DFT results

Task: estimate the r2SCAN+rVV10 result for tetragonal C₁₆H₄AgCl₄N₈ (space group I4₁/a).
Answer: ΔE_f 0.19 eV per atom

Q: What does DFT (r2SCAN) give for cubic thorium mercury carbide (Th₃HgC) (space group Pm3̄m)?
A: The N(E_F) with SOC is 0.66 per eV per atom.

Task: estimate the r2SCAN+U result for monoclinic calcium lanthanum manganese oxide (CaLa₃Mn₄O₁₀) (space group Pc).
Answer: principal EFG component V_zz at the Ca site 2.28 ×10²¹ V/m², (V_xx − V_yy)/V_zz at the Ca site 0.44, absolute value of the nuclear quadrupole coupling constant of calcium 2.25 MHz and highest pure quadrupole resonance frequency of calcium 0.473 MHz

Q: What does DFT (r2SCAN) give for hexagonal Sn (tin) (space group P6/mmm)?
A: The DOS(E_F) is 0.47 per eV per atom.

Task: estimate the DFT (r2SCAN) result for tetragonal Y-Sc-Zn compound YSc₂Zn₃ (space group P4/mmm).
Answer: lightness (L*) 75, a* 0.00, CIELAB yellow-blue coordinate b* 3 and chroma in the CIE L*a*b* colour space 3

Task: estimate the DFT (r2SCAN) result for monoclinic silver zinc antimonide (AgZnSb) (space group C2/m).
Answer: real relative permittivity (n² − k²) at 633 nm 16 and dielectric loss factor ε″ at 633 nm wavelength 21

Task: estimate the r2SCAN+U result for AgMn2SnCl8 (space group P2/m).
Answer: atomic volume 24.3 Å^3/atom

Q: What does DFT (r2SCAN) give for tetragonal Ca-Mg-Ag-Sn compound CaMgAgSn₂ (space group I4̄m2)?
A: The shear modulus of elasticity is 23.1 GPa, the elastic modulus is 60.3 GPa, the Poisson's ratio is 0.30, the mass per unit volume is 5.38 g cm⁻³, the bulk modulus under hydrostatic loading is 50.9 GPa and the elastic anisotropy (universal index) is 0.42.

Q: What does DFT (r2SCAN) give for ZrW2 (space group Fd-3m)?
A: The average Bader charge of Zr is 1.54 e and the average Bader charge of W is -0.77 e.

Q: What does r2SCAN+rVV10 give for monoclinic sodium uranium plutonium sulfide (Na₂UPu₂S₆) (space group C2/m)?
A: The μ_U is 1.94 Bohr magnetons and the μ_Pu is 4.71 Bohr magnetons.

Task: estimate the DFT (r2SCAN) result for monoclinic gadolinium yttrium sulfide (GdY₃S₆) (space group P2₁/m).
Answer: energy above the hull (EAH) 3 meV/atom, cohesive energy 5.80 eV per atom and mass per unit volume 4.37 g cm⁻³

Q: What does r2SCAN+rVV10 give for triclinic C₂₄H₄₀N₂O₄ (space group P1̄)?
A: The K_0 is 16 GPa.